DFT results

SCAN+rVV10 predicts that the point defect v_V⁰ (6-fold site) in Ni₄V₃Si₄ (space group Immm, orthorhombic) (simulation box of 33 atoms) (remark: doubtful) has a total spin magnetic moment of the cell of 9.289 Bohr magnetons.
r2SCAN gives the point defect V_Cd⁰ (next to 2 S and 2 Se) in Cd₄S₃Se (space group P-4m2, tetragonal) (simulation box of 32 atoms) (remark: doubtful: the moment doesn't fit the electron count, so bands are partly filled on this k-mesh) a total spin magnetic moment of the cell of 0.774 Bohr magnetons and a maximum local spin moment of 0.284 Bohr magnetons.
r2SCAN gives the point defect La_Gd in M'-type TaGdO₄ (1/4 substitution) a total spin magnetic moment of the cell of 21 Bohr magnetons and a maximum local spin moment of 6.752 Bohr magnetons.
PBEsol gives a neutral Cd-on-Al antisite in Cd4Al6O12S (space group I-43m) (46-atom cell) a total spin magnetic moment of the cell of 1 Bohr magnetons and a maximum local spin moment of 0.144 Bohr magnetons.
r2SCAN gives the point defect Co_Cu in stannite CdCu₂SiTe₄ (space group I-42m, tetragonal) (1/8 substitution) a total spin magnetic moment of the cell of 2.008 Bohr magnetons and a maximum local spin moment of 1.915 Bohr magnetons.
PBEsol gives Pt substituting for V in YVO4 (space group I41/amd) (25% Pt) a total spin magnetic moment of the cell of 0.998 Bohr magnetons and a maximum local spin moment of 0.426 Bohr magnetons.
r2SCAN+D3(BJ) gives the point defect Zr_Bi (site 1 of 2) in Bi₂Sr₂O₅ (space group P2₁/m, monoclinic) (1/8 substitution) (remark: doubtful) a total spin magnetic moment of the cell of 0.334 Bohr magnetons and a maximum local spin moment of 0.009 Bohr magnetons.
PBEsol+U gives the point defect Zn_Te⁰ (site 2 of 4) in Zn₅HgTe₆ (space group R3, rhombohedral) (simulation box of 24 atoms) (remark: doubtful: the moment doesn't fit the electron count, so bands are partly filled on this k-mesh) a total spin magnetic moment of the cell of 0.521 Bohr magnetons and a maximum local spin moment of 0.071 Bohr magnetons.
PBEsol gives the point defect Cl_O (site 2 of 3) in MoZrO₅ (space group C2/c, monoclinic) (1/20 substitution) (remark: doubtful: it relaxed to a cell whose proportions differ from the given one's by over 8%) a total spin magnetic moment of the cell of 1 Bohr magnetons and a maximum local spin moment of 0.382 Bohr magnetons.
r2SCAN predicts that the point defect W_Na⁰ (site 2 of 3) in WLiNa₃O₅ (space group P-1, triclinic) (simulation box of 40 atoms) has a total spin magnetic moment of the cell of 1 Bohr magnetons.
HSE06 gives a neutral Ba interstitial in BaGd2O4 (space group Fd-3m) (28-atom cell) (remark: doubtful) a total spin magnetic moment of the cell of 56.5 Bohr magnetons and a maximum local spin moment of 6.866 Bohr magnetons.
r2SCAN predicts that the point defect Alᵢ⁰ in NbAlBa₂O₆ (space group P4/mmm, tetragonal) (simulation box of 30 atoms) (remark: doubtful: the moment doesn't fit the electron count, so bands are partly filled on this k-mesh) has a total spin magnetic moment of the cell of 2.625 Bohr magnetons and a maximum local spin moment of 0.481 Bohr magnetons.
PBEsol predicts that the point defect Ni_Cd in cinnabar CdTe (space group P3₁21, trigonal) (16.7% Ni substitution) (remark: doubtful: the moment doesn't fit the electron count, so bands are partly filled on this k-mesh) has a total spin magnetic moment of the cell of 0.666 Bohr magnetons and a maximum local spin moment of 0.422 Bohr magnetons.
PBEsol predicts that the point defect In_W in tetragonal WO₃ (space group P4/ncc, tetragonal) (1/8 substitution) (remark: doubtful: the run may have ended in a false, metastable or unconverged electronic or spin state) has a total spin magnetic moment of the cell of 0.000 Bohr magnetons and a maximum local spin moment of 0.000 Bohr magnetons.
PBEsol predicts that a boron-for-zinc substitution in ZnBeS$_{2}$ (space group I$\bar{4}$2d, No. 122) (1 in 8) (remark: doubtful) has a total spin magnetic moment of the cell of 0.331 Bohr magnetons and a maximum local spin moment of 0.065 Bohr magnetons.
r2SCAN+rVV10 predicts that a neutral Ru vacancy in Ba3LaRu2O9 (space group P63/mmc) (30-atom cell) has a total spin magnetic moment of the cell of 4 Bohr magnetons and a maximum local spin moment of 1.136 Bohr magnetons.
PBEsol predicts that Mn substituting for Au in NbAu2 (space group P6/mmm) (1 in 18) (remark: doubtful) has a total spin magnetic moment of the cell of 2.672 Bohr magnetons.
LDA gives a neutral Cl interstitial in MgH6Cu3O6Cl2 (space group P-3m1) (36-atom cell) a total spin magnetic moment of the cell of 5.044 Bohr magnetons and a maximum local spin moment of 0.507 Bohr magnetons.
PBEsol gives Zn substituting for Al (next to 3 P and 1 Sb) in Ga3AlP3Sb (space group P3m1) (1 in 6) (remark: doubtful) a total spin magnetic moment of the cell of 0.242 Bohr magnetons and a maximum local spin moment of 0.030 Bohr magnetons.
RS-DDH predicts that the point defect Cuᵢ⁰ in Hf₅SSe₉ (space group P3m1, trigonal) (simulation box of 60 atoms) (remark: doubtful) has a total spin magnetic moment of the cell of 0.500 Bohr magnetons and a maximum local spin moment of 0.084 Bohr magnetons.
r2SCAN+D3(BJ) predicts that Lu substituting for Ca in cubic CaSiO3 perovskite (space group Pm-3m) (1 in 8) (remark: doubtful) has a total spin magnetic moment of the cell of 0.000 Bohr magnetons and a maximum local spin moment of 0.000 Bohr magnetons.
WC predicts that the point defect Ta_Ti in Pt₄Ti₂HfSb₄ (space group I-42m, tetragonal) (1/8 substitution) (remark: doubtful) has a total spin magnetic moment of the cell of 0.463 Bohr magnetons and a maximum local spin moment of 0.106 Bohr magnetons.
PBEsol predicts that Ba substituting for La in LaScGeO5 (space group C2/c) (1 in 4) has a total spin magnetic moment of the cell of 1 Bohr magnetons and a maximum local spin moment of 0.570 Bohr magnetons.
LDA+U gives the point defect Cr_Nb in tetragonal NbKO₃ (25% Cr substitution) a total spin magnetic moment of the cell of 1 Bohr magnetons and a maximum local spin moment of 1.224 Bohr magnetons.